First-principles data

PBEsol on HSE06 geometries predicts that In(Ga)–B(Ga) in hexagonal GaN (charge +1, spin 1/2, about C1 symmetry, nucleus: Ga with 4 N at 1.93 to 1.95 Å, 1.93 Å from the atom with the most spin, the higher in isotropic coupling's size of 2 such) has an e²qQ/h for ⁶⁹Ga of 11.5 MHz and a net unpaired spin inside the atomic Voronoi polyhedron of -0.001 electrons.
r2SCAN-D4//ωB97X-D3(BJ) gives the gas-phase oxidative addition Ru(CH2CHCHCH2)(CO)2 + CH3OH → RuH(CH2CHCHCH2)(CH3O)(CO)2 (remark: the same calculation in ωB97M-V missed its lab check on activation energies; part of the path wasn't followed, so the barrier may be higher) a singlet TS enthalpy relative to isolated reactants (T = 298 K) of 69.6 kJ/mol.